Relaxed structures from a DFT study of interstitial Ga near the interface of amorphous Al2O3 on amorphous InGa3Zn2O8

They can include metastable forms and reference structures, such as a clean host or a free molecule. Learned potentials proposed many of the starting structures, and made any amorphous part.

A periodic cell (Al52Ga31In10O158Zn20, charge +3), relaxed in r2SCAN:
271
Lattice="11 0 0 0 11 0 0 0 25.3497" pbc="T T T"
Ga 8.33 3.817 0.213
O 7.81 9.348 0.2
In 2.526 3.87 0.341
O 0.271 9.866 0.293
Zn 7.274 0.225 0.567
Zn 3.623 0.657 0.627
O 5.661 7.169 0.841
Ga 9.536 9.066 0.901
Ga 5.555 5.19 0.95
Ga 3.333 7.257 1.006
O 3.684 5.417 1.142
O 5.83 3.171 1.205
O 8.845 5.407 1.179
In 10.872 6.138 1.194
O 1.447 7.656 1.217
O 3.027 2.294 1.61
O 9.011 2.8 1.625
O 0.393 0.975 1.708
Zn 10.962 2.858 1.669
O 3.271 10.193 1.807
Zn 1.468 9.616 1.88
O 6.305 0.381 2.235
O 8.973 10.438 2.157
O 9.849 7.741 2.314
O 0.61 4.508 2.447
Ga 6.193 2.139 2.638
Zn 8.248 6.452 2.749
O 3.852 7.819 2.741
O 6.016 5.475 2.798
Ga 10.329 0.263 3.013
Ga 5.584 7.294 3.127
O 7.226 8.028 3.139
Zn 8.727 3.819 3.182
Ga 2.982 2.011 3.368
Ga 3.825 9.955 3.509
In 7.303 10.032 3.513
O 0.41 9.772 3.606
O 4.75 2.545 3.866
Zn 4.783 4.614 3.939
Ga 10.662 8.053 3.939
O 7.412 2.525 3.981
Ga 1.26 4.872 4.125
O 2.771 0.43 4.212
O 10.118 1.67 4.214
O 0.95 6.75 4.157
O 8.775 5.316 4.306
Zn 2.859 7.168 4.362
O 5.407 9.889 4.432
O 1.933 3.036 4.473
O 3.117 5.231 4.727
O 5.128 7.266 5.047
O 2.968 8.974 5.045
O 8.617 10.69 5.037
Ga 8.437 1.561 5.218
Zn 1.577 10.301 5.195
Zn 0.597 1.974 5.268
Ga 5.561 2.486 5.576
O 5.931 4.296 5.643
O 9.896 7.943 5.589
Ga 4.654 8.891 5.938
O 0.639 4.685 6.003
In 7.838 5.091 6.145
O 6.767 1.256 6.175
Zn 4.918 5.984 6.398
O 8.885 2.886 6.549
In 2.6 3.907 6.546
Zn 10.937 6.526 6.47
In 9.205 9.555 6.731
O 0.467 10.221 6.715
O 4.104 2.408 6.761
O 4.599 10.484 7.005
O 0.881 2.382 7.124
Ga 10.45 3.759 7.245
O 7.213 9.247 7.346
Ga 6.369 10.859 7.339
O 9.507 5.428 7.408
O 1.469 7.126 7.519
O 6.508 6.066 7.587
O 3.828 5.108 7.734
O 4.323 8.045 7.704
Zn 0.242 0.74 7.9
Ga 0.958 8.797 7.923
O 9.239 0.339 8.184
Ga 4.573 1.91 8.45
O 10.178 8.731 8.48
In 8.124 2.225 8.602
O 6.279 1.129 8.738
Zn 3.053 6.722 8.671
Ga 3.939 9.778 8.652
In 6.275 7.834 8.8
Ga 5.586 4.848 8.916
O 2.129 9.619 9.001
O 10.077 3.307 9.073
O 7.296 4.068 9.099
Zn 8.856 5.273 9.312
O 3.748 0.625 9.382
O 4.658 3.312 9.656
O 5.482 9.541 9.709
O 1.78 4.102 9.794
O 0.318 0.858 9.893
O 4.96 6.308 9.895
O 7.911 7.15 9.932
Ga 9.577 7.93 9.993
Ga 9.607 0.036 10.053
Ga 0.517 2.77 10.208
O 10.282 6.29 10.326
Zn 2.169 0.117 10.412
Zn 5.542 0.248 10.556
O 8.378 1.298 10.563
O 2.433 7.026 10.717
Ga 3.235 3.411 10.802
O 9.727 9.492 11.064
In 0.967 5.551 11.184
O 2.113 1.976 11.329
O 3.166 9.864 11.496
Ga 4.285 6.503 11.664
O 10.909 3.608 11.811
Zn 7.697 6.356 11.78
In 9.048 2.65 11.939
O 3.526 4.746 12.035
Ga 2.232 8.429 12.013
O 5.068 1.115 12.171
O 8.12 4.528 12.178
O 5.949 7.017 12.333
O 10.302 1.099 12.88
Ga 1.148 1.381 12.875
Ga 9.792 9.089 12.922
O 8.348 7.933 12.977
O 0.578 8.319 12.955
O 3.465 7.536 13.092
Zn 4.076 10.576 13.084
O 0.669 5.64 13.254
Ga 6.07 1.932 13.425
Ga 6.577 8.28 13.536
O 2.037 10.963 13.552
O 7.928 2.098 13.678
O 5.938 3.738 13.696
Zn 4.077 4.239 13.777
O 6.114 10.074 13.774
Al 0.154 4.096 13.888
Al 7.739 4.166 13.874
O 1.325 2.785 13.968
Al 0.69 7.067 14.261
O 9.492 4.006 14.522
O 9.677 10.035 14.483
Ga 9.42 0.943 14.637
O 7.451 5.67 14.801
Al 3.72 7.537 14.918
O 5.429 1.413 15.142
O 4.17 5.744 15.068
O 5.752 7.65 15.131
O 3.446 9.388 15.11
Al 2.02 10.493 15.231
O 2.048 6.858 15.301
O 10.297 7.302 15.275
Al 6.367 10.899 15.344
O 3.25 3.476 15.499
Al 5.843 5.833 15.676
Al 8.743 6.533 15.738
Al 1.478 2.557 15.791
O 0.786 4.335 15.753
O 7.991 0.381 15.886
O 10.533 1.934 15.872
Al 2.497 5.174 15.86
O 2.291 1.01 16.046
Al 9.964 9.003 16
O 8.281 8.251 16.117
O 0.692 9.651 16.054
Al 4.748 2.758 16.193
Al 9.795 3.58 16.37
O 5.812 4.163 16.499
O 5.757 9.825 16.569
Al 6.634 8.252 16.776
Al 4.1 9.387 16.814
O 8.107 2.882 16.922
O 9.002 5.196 16.896
O 4.015 7.665 16.993
O 6.709 6.411 17.202
Al 7.342 4.432 17.375
Al 7.984 1.224 17.469
O 2.592 5.312 17.602
O 2.897 10.241 17.626
O 4.33 1.997 17.683
O 1.576 2.625 17.75
Al 1.162 9.641 17.8
Al 2.71 1.077 17.923
O 10.233 9.138 18.089
O 10.348 3.495 18.178
Al 2.882 6.978 18.163
O 6.565 0.644 18.333
O 1.44 7.978 18.261
O 9.405 0.835 18.449
Al 1.263 4.352 18.402
Al 10.958 1.836 18.528
O 6.916 8.562 18.502
O 0.944 0.253 18.568
O 0.183 5.739 18.603
Al 9.526 5.064 18.971
Al 7.313 6.854 18.959
Al 10.806 7.444 18.98
O 7.578 4.79 19.09
O 9.059 6.875 19.086
Al 5.176 1.583 19.22
Al 9.509 10.278 19.333
Al 6.428 10.087 19.411
O 4.758 9.365 19.609
O 3.431 0.959 19.673
O 3.526 6.796 19.772
O 6.023 2.919 20.138
O 1.976 4.252 20.09
O 6.029 6.456 20.116
O 0.529 1.928 20.237
O 8.025 10.132 20.229
Al 1.052 0.175 20.465
Al 6.212 4.706 20.531
O 5.752 0.467 20.624
Al 4.96 7.851 20.622
O 2.162 9.75 20.584
O 9.86 4.697 20.685
O 0.241 7.497 20.698
Al 3.838 10.487 20.663
Al 3.02 5.509 20.85
O 10.51 10.333 20.752
Al 1.384 3.028 21.252
O 4.451 4.62 21.422
Al 6.653 1.807 21.471
Al 1.787 8.155 21.534
Al 0.116 5.821 21.555
O 6.292 8.649 21.585
O 1.869 6.26 21.946
O 3.654 8.184 21.888
Al 7.689 9.581 21.881
O 8.329 2.338 21.96
O 7.25 4.872 22.031
Al 8.933 4.199 22.143
O 2.764 2.434 22.248
O 1.069 0.418 22.261
O 0.509 3.99 22.402
O 3.983 10.915 22.48
Al 4.216 3.361 22.644
Al 10.695 10.175 22.573
O 9.17 9.044 22.701
O 5.7 2.423 22.84
O 9.848 6.005 22.791
O 7.191 0.095 22.852
Al 2.551 0.807 23.026
O 0.884 8.834 23.041
Al 6.621 5.748 23.442
Al 8.541 1.367 23.459
O 5.057 6.399 23.543
Al 9.288 7.46 23.527
Al 4.236 7.904 23.5
Al 5.458 10.766 23.485
O 10.031 0.463 23.876
O 9.316 3.721 23.938
O 7.626 7.093 24.028
Al 0.072 3.951 24.064
O 5.414 9.122 24.162
O 4.117 3.439 24.411
O 2.168 0.519 24.686
Al 5.781 2.592 24.747
O 2.911 8.001 24.67
O 6.672 4.541 24.8
Al 1.081 8.371 24.777
O 5.263 0.805 24.923
O 7.59 1.925 24.864
O 0.944 5.144 25.023
O 10.291 7.688 24.984
O 0.594 2.587 25.069
Al 6.609 8.15 25.058
Al 0.453 0.725 25.204

A periodic cell (Al52Ga31In10O158Zn20, charge +3), relaxed in r2SCAN:
271
Lattice="11 0 0 0 11 0 0 0 25.3497" pbc="T T T"
O 7.839 9.369 0.217
Ga 8.311 3.908 0.274
O 0.291 9.914 0.315
In 2.528 3.909 0.399
Zn 7.344 0.263 0.555
Zn 3.611 0.676 0.675
O 5.601 7.201 0.689
Ga 5.551 5.24 0.945
Ga 9.57 9.103 0.929
Ga 3.446 7.343 0.982
O 3.695 5.469 1.141
O 8.916 5.489 1.122
O 5.851 3.202 1.198
In 10.957 6.209 1.192
O 1.525 7.723 1.184
O 3.032 2.309 1.649
O 9 2.848 1.628
Zn 10.947 2.903 1.691
O 0.395 1.024 1.768
O 3.3 10.132 1.76
Zn 1.466 9.658 1.926
O 6.299 0.351 2.197
O 9.013 10.499 2.169
O 0.75 4.532 2.33
O 9.897 7.781 2.333
Ga 6.093 2.098 2.611
O 6.053 5.522 2.776
Zn 8.319 6.398 2.776
O 3.948 7.831 2.763
Ga 10.334 0.341 3.111
O 7.29 8.002 3.111
Zn 8.71 3.659 3.3
Ga 5.645 7.306 3.278
Ga 2.875 2.003 3.417
Ga 3.871 9.904 3.474
In 7.338 10.022 3.478
O 0.427 9.842 3.662
O 4.689 2.556 3.847
Zn 4.841 4.587 3.902
O 7.3 2.429 3.993
Ga 1.319 4.9 4.037
O 1.009 6.786 4.002
Ga 10.723 8.098 3.963
O 2.873 0.374 4.172
O 9.996 1.821 4.216
O 8.81 5.228 4.334
Zn 2.892 7.16 4.359
O 5.456 9.807 4.41
O 1.784 2.988 4.492
O 3.158 5.206 4.656
O 8.683 10.663 5.009
O 5.165 7.233 5.122
O 2.998 8.947 5.059
Zn 1.654 10.366 5.235
Ga 8.364 1.504 5.257
Ga 5.56 2.443 5.53
Zn 0.043 2.743 5.497
O 6.001 4.249 5.624
O 9.998 7.963 5.641
O 0.607 4.721 5.832
Ga 4.677 8.875 5.952
O 6.708 1.165 6.187
In 7.985 4.874 6.219
In 2.582 3.93 6.449
Zn 5.102 5.89 6.416
Zn 10.909 6.436 6.474
O 8.822 2.842 6.554
O 4.059 2.417 6.658
In 9.177 9.565 6.761
O 0.671 10.303 6.86
O 4.556 10.453 7.015
O 0.87 2.584 7.289
O 7.13 9.165 7.268
Ga 6.334 10.802 7.41
O 1.443 7.059 7.516
O 6.674 5.999 7.628
O 3.863 5.096 7.689
O 9.637 5.272 7.664
O 4.323 8.025 7.754
Ga 0.966 8.752 7.924
Zn 1.215 0.794 7.982
O 8.91 0.215 8.184
Ga 10.786 3.897 8.171
Ga 4.342 1.831 8.357
O 10.173 8.691 8.447
In 8.02 2.17 8.494
O 6.069 1.172 8.707
Zn 3.027 6.689 8.668
Ga 3.876 9.754 8.661
In 6.213 7.829 8.792
O 3.051 0.66 8.873
Ga 5.414 4.722 8.93
O 7.115 3.949 9.169
O 2.151 9.289 9.195
Zn 8.441 5.404 9.284
O 9.79 2.95 9.49
O 1.179 4.126 9.47
O 4.366 3.217 9.574
O 5.479 9.714 9.67
Ga 9.566 0.012 9.922
O 0.334 0.745 9.893
O 4.961 6.242 9.898
O 7.836 7.24 9.943
Ga 9.56 7.926 9.976
Ga 0.625 2.589 10.414
O 10.086 6.265 10.452
Zn 2.129 10.929 10.523
Zn 6.161 0.332 10.564
O 8.109 1.027 10.625
O 2.419 6.819 10.717
O 9.741 9.491 11.005
In 0.837 5.473 11.124
Ga 3.847 2.804 11.28
O 2.171 1.882 11.384
O 3.201 9.752 11.557
In 8.983 2.629 11.716
Ga 4.306 6.331 11.681
Zn 7.76 6.369 11.818
O 5.122 1.514 11.906
O 10.926 3.558 11.899
O 3.68 4.497 12.026
Ga 2.255 8.256 11.964
O 8.11 4.501 12.129
O 5.958 6.966 12.322
O 10.263 1.102 12.794
Ga 9.819 9.085 12.842
O 8.33 7.973 12.945
O 0.578 8.246 12.884
Ga 1.109 1.264 12.981
O 3.452 7.358 13.088
O 0.747 5.576 13.235
Zn 3.969 10.177 13.267
Ga 6.064 1.976 13.437
Ga 6.552 8.264 13.502
O 7.924 2.089 13.576
O 1.975 10.868 13.644
O 6.036 10.091 13.713
O 5.967 3.773 13.767
Al 0.15 4.024 13.795
Al 7.785 4.15 13.84
Zn 4.092 4.306 13.855
O 1.346 2.737 13.966
Al 0.729 7.018 14.215
O 9.67 10.041 14.398
O 9.504 3.99 14.496
Ga 9.36 0.95 14.561
O 7.493 5.663 14.775
O 3.451 9.309 14.95
Al 3.73 7.556 15.026
O 5.367 1.405 15.089
O 5.8 7.641 15.127
O 4.184 5.762 15.159
O 10.299 7.276 15.183
O 2.034 6.835 15.338
Al 6.249 10.863 15.349
Al 2.132 10.416 15.377
O 3.247 3.485 15.506
Al 5.89 5.81 15.663
Al 8.774 6.508 15.728
O 7.909 0.358 15.82
O 10.509 1.899 15.818
Al 1.462 2.538 15.776
O 0.763 4.293 15.759
Al 2.463 5.149 15.87
Al 9.981 8.986 15.852
O 2.311 1.033 16.033
O 8.335 8.243 16.121
O 0.657 9.625 16.064
Al 4.738 2.755 16.192
Al 9.825 3.562 16.332
O 5.83 4.14 16.507
O 5.691 9.775 16.593
Al 6.676 8.248 16.736
O 8.13 2.838 16.897
O 9.015 5.169 16.888
O 3.998 7.667 17.063
O 6.742 6.403 17.181
Al 7.977 1.17 17.434
Al 7.368 4.373 17.364
O 2.837 10.205 17.436
O 2.569 5.255 17.61
Al 4.286 9.315 17.568
O 4.354 1.963 17.674
O 1.567 2.603 17.745
Al 1.102 9.603 17.806
Al 2.699 1.067 17.885
O 10.361 3.488 18.172
Al 2.827 6.908 18.15
O 10.265 9.114 18.2
O 1.45 7.965 18.309
O 6.586 0.585 18.352
O 9.428 0.818 18.395
Al 1.22 4.325 18.401
Al 10.964 1.82 18.511
O 6.894 8.531 18.492
O 0.959 0.234 18.562
O 0.178 5.749 18.593
Al 7.305 6.813 18.938
Al 9.529 5.058 18.953
Al 10.784 7.449 19.012
O 7.581 4.74 19.078
O 9.041 6.851 19.095
Al 5.204 1.533 19.209
O 4.648 9.349 19.366
Al 9.555 10.308 19.35
Al 6.471 9.993 19.534
O 3.404 0.914 19.627
O 3.529 6.758 19.749
O 1.944 4.255 20.095
O 6.026 6.398 20.098
O 0.527 1.93 20.222
O 6.068 2.817 20.182
O 8.083 10.241 20.248
Al 1.081 0.188 20.459
Al 6.22 4.628 20.523
Al 4.932 7.781 20.525
O 5.646 0.367 20.596
O 2.172 9.754 20.577
O 9.88 4.717 20.674
O 0.223 7.486 20.734
Al 3.851 10.492 20.681
Al 3.025 5.479 20.845
O 10.542 10.355 20.776
O 6.301 8.798 21.197
Al 1.377 3.019 21.254
O 4.454 4.565 21.372
Al 1.776 8.18 21.53
Al 6.68 1.67 21.552
Al 0.137 5.814 21.574
O 3.707 8.26 21.805
O 1.905 6.284 21.943
Al 7.684 9.644 21.874
O 8.357 2.363 21.958
O 7.266 4.872 22.017
Al 8.939 4.213 22.096
O 1.078 0.462 22.258
O 2.764 2.456 22.253
O 0.506 3.994 22.401
O 3.95 10.934 22.5
Al 10.695 10.238 22.59
O 7.063 0.121 22.741
Al 4.225 3.365 22.653
O 9.153 9.085 22.712
O 9.858 5.972 22.835
O 5.697 2.415 22.856
O 0.891 8.88 23.04
Al 2.541 0.844 23.052
O 5.073 6.419 23.333
Al 6.636 5.771 23.408
Al 4.258 7.922 23.433
Al 9.323 7.484 23.527
Al 5.429 10.821 23.495
Al 8.786 1.753 23.578
O 10.074 0.558 23.918
O 9.334 3.602 23.935
O 7.632 7.139 23.963
O 5.494 9.123 24.018
Al 0.102 3.992 24.074
O 4.121 3.474 24.422
O 2.962 8.048 24.618
O 2.169 0.561 24.711
Al 5.771 2.591 24.756
O 6.694 4.61 24.802
Al 1.131 8.432 24.781
O 5.241 0.82 24.947
O 7.583 1.955 24.873
O 0.974 5.2 24.984
O 10.325 7.738 24.979
Al 6.643 8.196 25.021
O 0.604 2.635 25.1
Al 0.474 0.769 25.264

A periodic cell (Al52Ga31In10O158Zn20, charge +3), relaxed in r2SCAN:
271
Lattice="11 0 0 0 11 0 0 0 25.3497" pbc="T T T"
Ga 8.332 3.823 0.222
O 7.818 9.344 0.213
O 0.285 9.866 0.304
In 2.527 3.861 0.352
Zn 7.276 0.222 0.564
Zn 3.625 0.655 0.64
O 5.645 7.167 0.827
Ga 9.548 9.07 0.912
Ga 5.555 5.191 0.954
Ga 3.358 7.257 1.014
O 5.835 3.171 1.208
O 3.685 5.41 1.15
O 8.854 5.422 1.167
In 10.885 6.142 1.2
O 1.462 7.655 1.225
O 3.029 2.29 1.627
O 0.387 0.978 1.719
O 8.992 2.816 1.655
Zn 10.948 2.859 1.686
O 3.283 10.187 1.821
Zn 1.478 9.61 1.893
O 6.314 0.382 2.233
O 8.99 10.44 2.167
O 9.862 7.748 2.333
O 0.603 4.513 2.451
Ga 6.19 2.135 2.64
Zn 8.254 6.458 2.731
O 6.016 5.478 2.802
O 3.861 7.807 2.759
Ga 10.339 0.266 3.04
O 7.228 8.027 3.132
Zn 8.707 3.829 3.214
Ga 5.588 7.291 3.168
Ga 2.972 2.012 3.39
Ga 3.833 9.963 3.529
In 7.311 10.032 3.506
O 0.426 9.777 3.629
O 4.753 2.546 3.869
Zn 4.773 4.605 3.929
O 7.395 2.51 4.011
Ga 10.668 8.063 3.961
Ga 1.242 4.863 4.135
O 2.776 0.427 4.23
O 10.143 1.672 4.245
O 0.945 6.749 4.182
O 8.778 5.345 4.311
Zn 2.856 7.172 4.376
O 5.424 9.899 4.435
O 1.899 3.028 4.48
O 3.113 5.231 4.728
O 8.63 10.695 5.018
O 5.153 7.276 5.08
O 3 8.968 5.069
Ga 8.458 1.559 5.238
Zn 1.588 10.272 5.218
Zn 0.594 1.952 5.354
Ga 5.615 2.498 5.564
O 5.955 4.321 5.625
O 9.973 8.028 5.653
O 0.618 4.695 6.009
Ga 4.704 8.91 5.958
In 7.848 5.117 6.154
O 6.809 1.285 6.251
Zn 4.929 5.967 6.4
O 8.909 2.918 6.529
In 2.603 3.926 6.541
Zn 10.941 6.527 6.482
O 4.141 2.467 6.719
In 9.189 9.622 6.754
O 0.623 10.344 6.842
O 4.627 10.503 7.017
O 0.989 2.441 7.174
Ga 10.463 3.748 7.272
O 7.157 9.189 7.267
O 9.508 5.434 7.429
Ga 6.408 10.857 7.409
O 6.5 6.069 7.611
O 1.42 7.148 7.579
O 3.814 5.139 7.748
O 4.31 8.083 7.756
Zn 1.354 0.725 8.046
Ga 0.941 8.828 7.977
O 8.892 0.282 8.136
Ga 4.485 1.926 8.428
In 8.079 2.232 8.535
O 10.162 8.893 8.565
Zn 3.032 6.754 8.695
Ga 3.931 9.813 8.656
O 6.16 1.185 8.758
In 6.249 7.864 8.806
O 3.174 0.775 8.907
Ga 5.55 4.85 8.92
O 10.01 3.279 9.079
O 7.257 4.052 9.111
O 2.149 9.51 9.138
Zn 8.808 5.276 9.305
O 4.599 3.303 9.657
O 5.536 9.717 9.659
O 0.308 0.827 9.831
O 1.719 4.07 9.799
Ga 9.623 10.967 9.84
O 4.955 6.318 9.914
O 7.881 7.179 9.935
Ga 9.549 7.952 10.018
Ga 0.464 2.717 10.176
O 10.241 6.299 10.306
O 8.271 1.151 10.548
Zn 2.274 0.098 10.559
Zn 6.201 0.321 10.589
O 2.407 6.98 10.734
Ga 3.181 3.412 10.798
O 9.691 9.521 11.062
In 0.908 5.526 11.168
O 2.122 1.934 11.341
O 3.277 9.788 11.496
Ga 4.288 6.467 11.682
O 10.871 3.543 11.79
Zn 7.705 6.317 11.771
In 9.01 2.563 11.892
O 3.518 4.719 12.043
Ga 2.243 8.401 12.008
O 5.229 1.039 12.086
O 8.127 4.481 12.158
O 5.963 6.974 12.347
O 10.278 1.075 12.889
Ga 1.12 1.359 12.878
O 0.581 8.302 12.938
Ga 9.795 9.106 12.902
O 8.376 7.904 12.967
Zn 4.241 10.49 13.011
O 3.475 7.509 13.091
O 0.627 5.611 13.236
Ga 6.068 1.927 13.414
O 2.024 10.921 13.488
Ga 6.614 8.22 13.553
O 7.926 2.087 13.673
O 5.934 3.727 13.688
Zn 4.069 4.216 13.782
O 6.149 10.027 13.772
Al 0.138 4.069 13.895
Al 7.751 4.137 13.861
O 1.318 2.766 13.962
Al 0.68 7.043 14.241
O 9.485 3.986 14.536
O 9.673 10.015 14.485
Ga 9.42 0.925 14.644
O 7.457 5.646 14.79
Al 3.719 7.511 14.918
O 5.422 1.383 15.117
O 4.172 5.72 15.072
O 5.758 7.621 15.135
O 3.454 9.366 15.091
Al 2.026 10.469 15.174
O 2.043 6.825 15.274
O 10.302 7.276 15.275
Al 6.375 10.877 15.339
O 3.25 3.45 15.495
O 0.788 4.312 15.749
Al 5.849 5.804 15.671
Al 8.75 6.506 15.733
Al 1.479 2.531 15.787
O 7.99 0.372 15.885
O 10.534 1.915 15.877
Al 2.494 5.152 15.857
O 2.289 0.977 16.019
Al 9.973 8.976 15.995
O 0.707 9.627 16.031
O 8.282 8.224 16.108
Al 4.75 2.731 16.184
Al 9.794 3.56 16.377
O 5.819 4.133 16.492
O 5.761 9.803 16.559
Al 6.637 8.227 16.775
Al 4.099 9.372 16.794
O 8.111 2.864 16.936
O 9.002 5.177 16.901
O 4.006 7.648 16.979
O 6.707 6.383 17.203
Al 7.342 4.413 17.381
Al 7.987 1.205 17.475
O 2.591 5.295 17.598
O 2.91 10.223 17.628
O 4.338 1.967 17.672
O 1.585 2.601 17.739
Al 1.173 9.627 17.778
Al 2.716 1.051 17.914
O 10.236 9.124 18.072
O 10.361 3.479 18.181
Al 2.883 6.962 18.16
O 6.568 0.621 18.333
O 1.443 7.965 18.254
O 9.412 0.817 18.449
Al 1.263 4.332 18.401
Al 10.966 1.815 18.523
O 6.917 8.541 18.497
O 0.951 0.232 18.56
O 0.187 5.725 18.602
Al 9.53 5.053 18.973
Al 7.316 6.835 18.961
Al 10.812 7.43 18.976
O 7.583 4.776 19.095
O 9.063 6.863 19.084
Al 5.179 1.564 19.219
Al 9.517 10.258 19.33
Al 6.432 10.066 19.414
O 4.763 9.349 19.615
O 3.436 0.943 19.67
O 3.528 6.78 19.769
O 6.027 2.903 20.137
O 1.976 4.235 20.088
O 6.03 6.44 20.117
O 0.538 1.91 20.231
O 8.033 10.112 20.226
Al 1.059 0.158 20.462
Al 6.213 4.691 20.536
O 5.758 0.452 20.626
Al 4.964 7.836 20.626
O 2.169 9.737 20.587
O 9.862 4.69 20.689
O 0.246 7.488 20.694
O 10.517 10.317 20.75
Al 3.843 10.474 20.665
Al 3.022 5.493 20.847
Al 1.383 3.014 21.255
O 4.453 4.604 21.42
Al 6.657 1.794 21.475
Al 1.792 8.144 21.536
Al 0.117 5.814 21.556
O 6.302 8.633 21.583
O 1.871 6.246 21.944
O 3.658 8.172 21.89
Al 7.695 9.57 21.883
O 8.334 2.33 21.965
O 7.255 4.863 22.035
Al 8.938 4.189 22.148
O 1.074 0.407 22.26
O 2.766 2.425 22.25
O 0.504 3.973 22.405
O 3.986 10.907 22.484
Al 4.217 3.352 22.649
Al 10.701 10.166 22.575
O 9.176 9.039 22.706
O 5.702 2.414 22.843
O 9.857 6.003 22.798
O 7.196 0.088 22.853
Al 2.552 0.799 23.03
O 0.89 8.825 23.045
Al 6.628 5.744 23.444
Al 8.546 1.361 23.465
O 5.061 6.39 23.53
Al 9.296 7.457 23.537
Al 4.244 7.897 23.501
Al 5.46 10.764 23.488
O 10.037 0.456 23.882
O 9.316 3.72 23.947
O 7.631 7.09 24.034
Al 0.074 3.949 24.071
O 5.424 9.118 24.159
O 4.118 3.432 24.416
O 2.171 0.524 24.692
O 2.923 7.999 24.675
Al 5.784 2.588 24.752
O 6.674 4.54 24.804
Al 1.095 8.37 24.785
O 5.265 0.801 24.929
O 7.596 1.921 24.869
O 0.951 5.141 25.026
O 10.299 7.691 24.995
O 0.588 2.587 25.084
Al 6.615 8.149 25.063
Al 0.457 0.725 25.217
